DFT results

With the study of doping limits (r2SCAN, against HSE06's band edges), we obtain for BaCaSi (space group Pnma) an n-type Fermi-level limit below E_C of -0.811 eV.
With the study of doping limits (r2SCAN+rVV10, against HSE06's band edges), we obtain for aluminum telluride (space group Cc, no. 9) an n-type Fermi-level limit below E_C of 0.26 eV and a p-type dopability limit above the valence band edge of -0.17 eV.
Calculations on B-niobium pentoxide with the study of doping limits (r2SCAN, against HSE06's band edges) yield an n-type Fermi-level limit below E_C of -0.35 eV, a p-type dopability limit above the valence band edge of 1.82 eV and a minimum of the electron and hole doping limits of -0.35 eV.
With the study of doping limits (r2SCAN, against HSE06's band edges), we obtain for GaAl2N3 (space group Cm) an n-type Fermi-level limit below E_C of -0.17 eV, a p-type dopability limit above the valence band edge of 0.42 eV and a larger of the n-type and p-type doping limits of 0.42 eV.
With the study of doping limits (r2SCAN+rVV10, against HSE06's band edges), we obtain for Nb2 O13 Se4 (space group Pc, no. 7) an n-type Fermi-level limit below E_C of 0.99 eV and a p-type dopability limit above the valence band edge of 1.39 eV.
With the study of doping limits (r2SCAN+rVV10, against HSE06's band edges), we obtain for Al1 As1 Ga1 P1 (space group R3m, no. 160) an n-type Fermi-level limit below E_C of -0.209 eV and a p-type dopability limit above the valence band edge of -0.41 eV.
Calculations on In1 Na1 Te2 (space group I4/mcm, no. 140) with the study of doping limits (r2SCAN+rVV10, against HSE06's band edges) yield an n-type Fermi-level limit below E_C of 0.162 eV and a p-type dopability limit above the valence band edge of -0.11 eV.
With the study of doping limits (r2SCAN, against HSE06's band edges), we obtain for Cd1 Li2 Si1 Te4 (space group I-42m, no. 121) an n-type Fermi-level limit below E_C of 0.802 eV and a p-type dopability limit above the valence band edge of 0.72 eV.
With the study of doping limits (r2SCAN+rVV10, against HSE06's band edges), we obtain for Ag2 Cd1 S1 Se3 Sn1 (space group Cm, no. 8) an n-type Fermi-level limit below E_C of 0.007 eV and a p-type dopability limit above the valence band edge of 0.24 eV.
With the study of doping limits (r2SCAN, against HSE06's band edges), we obtain for Ba3Sc2O6 (space group I4/mmm) an n-type Fermi-level limit below E_C of -0.06 eV and a p-type dopability limit above the valence band edge of 0.30 eV.
With the study of doping limits (r2SCAN+rVV10, against HSE06's band edges), we obtain for Ag2CdSiTeSe3 (space group P1) an n-type Fermi-level limit below E_C of 0.73 eV, a p-type dopability limit above the valence band edge of 0.40 eV and a minimum of the electron and hole doping limits of 0.40 eV.
With the study of doping limits (r2SCAN+rVV10, against HSE06's band edges), we obtain for stannite-type Cu2CdSiTe4 an n-type Fermi-level limit below E_C of 0.77 eV, a p-type dopability limit above the valence band edge of -0.09 eV and a minimum of the electron and hole doping limits of -0.09 eV.